Calculated properties

At the r2SCAN with the gap of G₀W₀@r2SCAN, with independent particles level, Zn₂W₃O₈ (P6₃mc, No. 186) (gap: G0W0, wavelength: 633, pitch: 285, height: 316) shows an index of refraction of the film at 633 nm of 2.52 and a k (film, λ = 633 nm) of 0.00.